| crystal | symmetry | theory | electron effective mass [m_e] |
|---|---|---|---|
| Rb2TeS2 | Cmc2_1, No. 36 | r2SCAN+rVV10 | 0.61 |